Computed values

WMoCSi (P3m1, No. 156) / DFT (PBEsol) / lattice constant a: 2.961 Å / lattice constant c: 6.509 Å / density: 10.75 g/cm³ / mean distance to the nearest neighbour: 2.278 Å / shortest distance from Mo to its first shell of neighbours: 2.209 Å / longest distance from Mo to its first shell of neighbours: 2.209 Å